Computed values

formula  case  functional  remark  result
gas-phase reaction Ru(C2H5)Cp(CO) + Si(OOH)(OSiH3)3 → RuH(OOSi(OSiH3)3)(C2H5)Cp(CO)  second reactant: a molecular model of a hydroperoxide; surface modeled: silica  ωB97X-D3(BJ)  a species has a lower, rearranged form  Hirshfeld charge on Ru in the product 0.43 e
oxidative addition Ru(CH2CHCHCH2)(CO)2(g) + H2(g) → RuH2(CH2CHCHCH2)(CO)2(g)  -  ωB97X-D3(BJ)  a species has a lower, rearranged form  Hirshfeld charge on Ru in the product 0.22 e
the gas-phase oxidative addition Ru(dmbd)(CO)2 + SiH2Cl2 → Ru(SiH2Cl)(dmbd)Cl(CO)2  dmbd: 2,3-dimethylbutadiene  ωB97X-D3(BJ)  -  Hirshfeld charge on Ru in the product 0.26 e
oxidative addition Ru(C6H6)(g) + SiH2Cl2(g) → RuH(SiHCl2)(C6H6)(g)  -  ωB97X-D3(BJ)  -  Hirshfeld charge on Ru in the product 0.17 e
addition reaction RuO4 + H2 → RuH(O)3(OH) in the gas phase  -  ωB97X-D3(BJ)  a species has a lower, rearranged form  Hirshfeld charge on Ru in the product 0.94 e
gas-phase reaction RuO4 + Si(NH2)(OSiH3)3 → RuO3(OSi(OSiH3)3)(NH2)  second reactant: a molecular model of an amino group on oxide; surface modeled: silicon oxynitride  ωB97X-D3(BJ)  a species has a lower, rearranged form  Hirshfeld charge on Ru in the product 1.03 e; Hirshfeld (stockholder) charge on the silicon atom at the site of reaction in the product 0.57 e
gas-phase oxidative addition Ru(CH3)Cp(CO) + HCl → RuH(CH3)CpCl(CO)  -  ωB97X-D3(BJ)  a species has a lower, rearranged form  Hirshfeld charge on Ru in the product 0.38 e
the gas-phase insertion RuCl2(CO)3 + SiH2 → Ru(SiH2Cl)Cl(CO)3  -  ωB97X-D3(BJ)  -  Hirshfeld charge on Ru in the product 0.23 e; Hirshfeld charge on Si in the product 0.19 e